Simulation summary

Calculations on Mo(NO) on Mo(111) with rev-vdW-DF2 (remark: some starts fell apart, so it may be short-lived) yield a shortest bond from adsorbate Mo to surface Mo of 2.54 Å, a shortest bond from adsorbate N to surface Mo of 2.04 Å, a Mo-N bond length within the adsorbate of 2.12 Å, a Mo-O bond length within the adsorbate of 2.00 Å and a N-O bond length within the adsorbate of 1.39 Å.